1. ordered Ge0.5Si2.5N4 in I-4: LDA mean electronic relative permittivity 4.845, long-wavelength refractive index (mean over directions) 2.201, birefringence (extraordinary less ordinary index) 0.001
2. CuPt-ordered GaAs0.5Sb0.5 in R3m, under 4.5 GPa pressure: PBE density of states within about 0.2 eV of the Fermi level 0.018 states/eV per atom
3. Na2LiSc3S6 in P2/m: PBE shortest distance from Li to its first shell of neighbours 2.473 Å, longest distance from Li to its first shell of neighbours 2.615 Å
4. SiGe in P-3m1: LDA (remark: doubtful: it includes the strain energy of another functional's geometry) energy of formation 0.0 eV/atom